Simulation summary

[mBEEF] niobium tungsten telluride NbWTe₄ (space group P3̄m1, No. 164), neutral vacancy on the niobium sublattice, supercell size: 48 atoms (remark: doubtful: the cells may differ in a second way, such as a distortion that only some of them made, so their differences needn't come from the stated change): DOS within ~0.4 eV of EF = 0.416 states/eV per atom
[LDA] V2CuNi5 (space group Cmmm): DOS within ~0.4 eV of EF = 0.805 states/eV per atom
[SevenNet-0 (machine-learned potential)] half-Heusler CuMgSb, neutral vacancy on the magnesium sublattice, 24-atom cell, μi = μi(pure element): E_f = 1.09 eV
[SOGGA] thallium nickel gallium fluoride TlNiGaF₆ (space group P312, No. 149), (112̄0) facet, 10.4 Å slab: E_vac − E_CBM = 5.15 eV
[PBEsol] yttrium rhodium aluminum germanide Y₂Rh₄AlGe₃ (space group P4̄m2, No. 115): C33 = 196.7 GPa, C44 = 44.60 GPa, νH = 0.392
[AM05] antiferroelectric sodium cyanide (space group Pmmn, No. 59): calculated width of the largest electronic gap close to EF = 5.044 eV, calculated E_LUMO − E_HOMO = 5.044 eV
[r2SCAN] CrPt6Ga (space group P4/mmm), Mn substituting for Ga, 1 in 4: cell parameter a = 3.906 Å, lattice constant c = 7.804 Å, average distance from the impurity site to the 12 nearest atoms = 2.767 Å, per-atom volume change ΔV/V0 = -0.040 %
[HSE06] Sc₈As₃Te₄S (space group R3̄m, No. 166), neutral hydrogen interstitial defect, 32-atom cell, μi = μi(pure element) (remark: doubtful: it includes the strain energy of another functional's geometry): E_f = 0.32 eV
[HSE06] La-Ru-Co compound LaRuCo₂ (space group R3m, No. 160), (112̄0) facet, 4.1 Å slab (remark: doubtful: it includes the strain energy of another functional's geometry): surface energy = 1.40 J/m²
[HISS] WTiSiGe3 (space group C2), neutral Ge vacancy (next to 7 Ge, 2 Si, 2 Ti and 3 W), 36-atom cell: DOS within ~0.4 eV of EF = 0.265 states/eV per atom
[TM] Ti4Sn2CP (space group P-3m1), Si substituting for C, 1 in 4 (remark: doubtful: it includes the strain energy of another functional's geometry): ΔE_sub = 1.91 eV
[r2SCAN] U-Pt-Al compound UPtAl (space group P6̄2m, No. 189), tin substitutional on aluminum, substituted fraction x = 1/9: DOS within ~0.4 eV of EF = 0.962 states/eV per atom, degree of spin polarisation around EF = 52.68 %, total magnetization of the cell = 21.56 μB, largest atomic spin magnetic moment = 2.304 μB
[r2SCAN] CaHf4Zn5 (space group P4/mmm), (110) surface, 9.4 Å film: work function Φ = 3.91 eV
[SOGGA] tantalum sulfide Ta₃S₂ (space group I4/mmm, No. 139), neutral oxygen interstitial defect, 25-atom cell, μi = μi(pure element) (remark: doubtful: it includes the strain energy of another functional's geometry): E_f = -1.69 eV
[PBEsol] VMn₂PO₇ (space group Cm, No. 8), neutral lithium interstitial defect, supercell size: 33 atoms (remark: doubtful): calculated width of the largest electronic gap close to EF = 0.270 eV
[TM] zirconium germanide Zr₃Ge₂ (space group P4/mbm, No. 127) (remark: doubtful: it includes the strain energy of another functional's geometry): E_form = -0.97 eV per atom